Ga7Ag16B8AsS32 in I-4 by r2SCANh => theoretical band gap 2.06 eV
Zr4C3N in R-3m by DFT (PBEsol) => theoretical band gap 0.00 eV